Calculated properties

Mg₂Si₂PSbAs₂ (C2); DFT-r2SCAN; reciprocal of the direction-averaged inverse hole effective mass 0.273 mₑ; ω_max(Γ) of the simulation cell 449.6 cm-1; enthalpy of mixing ΔH_mix from the C2 end members Mg₂Si₂PAs₃ and Mg₂Si₂PSb₃ 9.173 meV per atom
SrCdSbH (P3m1); DFT (LDA); reciprocal of the direction-averaged inverse hole effective mass 0.194 mₑ
Pb₃CdSn₂S₆ (C2/m); DFT-r2SCAN; reciprocal of the direction-averaged inverse hole effective mass 0.215 mₑ
Na₂GaAlO₄ (I4̄); DFT-r2SCAN (remark: doubtful); reciprocal of the direction-averaged inverse hole effective mass 2.928 mₑ
InSbSe₃ (Cmc2₁); mTASK; reciprocal of the direction-averaged inverse hole effective mass 0.495 mₑ
CaSr₅As₄ (P3̄m1); DFT-r2SCAN; reciprocal of the direction-averaged inverse hole effective mass 0.388 mₑ
ZnY₂O₄ (Fd3̄m); DFT-r2SCAN; reciprocal of the direction-averaged inverse hole effective mass 1.122 mₑ
RbOsF₆ (R3̄m); DFT-r2SCAN (remark: doubtful); reciprocal of the direction-averaged inverse hole effective mass 6.681 mₑ
BAl₃P₂As₂ (Pmm2); DFT (LDA); reciprocal of the direction-averaged inverse hole effective mass 0.293 mₑ
Cd7S4Se3 (R3m); DFT-PBEsol; reciprocal of the direction-averaged inverse hole effective mass 0.270 mₑ; polycrystalline shear modulus in the Voigt-Reuss-Hill approximation 16.39 GPa; Hill-averaged Young's modulus 44.85 GPa; C11 80.20 GPa; C12 48.33 GPa
InSb3STe5 (Pm); r2SCAN+D3(BJ) (remark: doubtful: the gap is so narrow that the bands may be inverted); reciprocal of the direction-averaged inverse hole effective mass 0.218 mₑ
CaBiSbF₈ (Cm); rVV10; reciprocal of the direction-averaged inverse hole effective mass 1.805 mₑ; polycrystalline shear modulus in the Voigt-Reuss-Hill approximation 17.29 GPa; Hill-averaged Young's modulus 46.13 GPa; Poisson's ratio from the Hill-averaged bulk and shear moduli 0.334; longitudinal acoustic velocity (polycrystalline average) 3.699 km/s
K₃RbAu₂P₂ (Pm); DFT (LDA); reciprocal of the direction-averaged inverse hole effective mass 1.379 mₑ
InAl₂P₂Sb (I4̄m2); BEEF-vdW; reciprocal of the direction-averaged inverse hole effective mass 0.210 mₑ; polycrystalline shear modulus in the Voigt-Reuss-Hill approximation 35.16 GPa; Hill-averaged Young's modulus 88.53 GPa; C11 115.6 GPa; C12 23.13 GPa
La2C2N4ClF (Pm); DFT-PBEsol (remark: doubtful: two programs disagree under PBEsol); reciprocal of the direction-averaged inverse hole effective mass 3.492 mₑ
MgHgSiGeP₄ (I4̄); DFT-PBEsol; reciprocal of the direction-averaged inverse hole effective mass 0.259 mₑ; polycrystalline shear modulus in the Voigt-Reuss-Hill approximation 35.45 GPa; Hill-averaged Young's modulus 92.05 GPa; C11 111.4 GPa; C12 58.98 GPa; C13 61.46 GPa